Crystal & Symmetry & System & Theory & Remark & Result \\
\hline
hexagonal BaMo$_3$Se$_3$ & P6$_3$/m, No. 176 & - & optPBE-vdW & - & formation energy from the elements -0.85 eV/atom \\
tetragonal Cs$_2$VF$_4$ & I4/mmm, No. 139 & - & HSE03 & not the ground state & largest local spin magnetic moment μ$_{spin}$ 2.441 μ_B \\
SnGe2Si3N8 & R3m & neutral Ge-on-Si antisite, 28-atom cell, from the pure elements & HSE & doubtful: it includes the strain energy of another functional's geometry & formation energy 2.59 eV \\
tetragonal VTa$_2$NbC$_4$ & I-4m2, No. 119 & neutral C vacancy (Vac$_{C}$) (next to 1 Nb, 3 Ta and 2 V), supercell of 32 atoms & HSEsol & - & density of states N(E) averaged over approximately E$_F$ ± 0.4 eV 0.334 states/eV per atom \\
triclinic Mg$_2$Sc$_3$Ag$_3$ & P-1, No. 2 & neutral antisite Ag on the Sc sublattice (Ag$_{Sc}$) (next to 6 Ag, 4 Mg and 4 Sc), supercell of 32 atoms & GGA-PBEsol & doubtful: it relaxed to a cell whose proportions differ from the given one's by over 8% & density of states N(E) averaged over approximately E$_F$ ± 0.4 eV 0.793 states/eV per atom \\
Hf2O & Pnnm & (010) surface, 8.5 Å film & N12-SX & - & density of states N(E) averaged over approximately E$_F$ ± 0.2 eV 0.578 states/eV per atom \\
tetragonal CdHgZn$_2$S$_4$ & I-4, No. 82 & - & DD-RSH-CAM & - & calculated bandgap energy 2.47 eV \\
M-type gadolinium orthotantalate & - & Ru-on-Ta substitution (Ru$_{Ta}$), 1 out of 4 & CAM-B3LYP & - & calculated highest occupied to lowest unoccupied eigenvalue gap 5.606 eV; cell spin magnetic moment 31 μ_B; largest local spin magnetic moment μ$_{spin}$ 6.945 μ_B \\